Computed values

Task: estimate the DFT-PBEsol result for Mo_W (3-fold site) in AlWNb2C2 (P3m1, No. 156) (1 out of 8) (remark: doubtful: the cell may not be fully relaxed).
Answer: substitution energy -0.4 eV